According to PBEsol, orthorhombic MoAg (Cmmm, orthorhombic) (-2% strain applied along the [001] axis) has an atomic volume of 15.5 A^3/atom. At the LDA level, ThCu2H2 (P6/mmm) shows an atomic volume of 11.6 A^3/atom. According to PBE+U, orthorhombic CdMn2O4 (cadmium manganite) (Fddd, orthorhombic) has an atomic volume of 12.5 A^3/atom. At the LDA level, ScYAl2O6 (P-3m1) shows an atomic volume of 10.7 A^3/atom.